Calculated properties

crystal & symmetry & system & method & remark & change in work of separation per Ge solute atom vs. the undoped crystal, without surface relaxation [eV] & maximum traction under rigid separation [GPa] & peak traction change Δσ_max/σ_max,0 relative to the pure crystal [%] \\
\hline
Si & Fd-3m & cleavage through a sheet of Ge on Si sites in the (111) plane, 3.9 Ge per nm² or 1 per 2 primitive cells of the plane, neutral cell, cut between atomic planes 2.36 Å apart & r²SCAN & not checked against measurements & -0.16 & 21.5 & -3.2 \\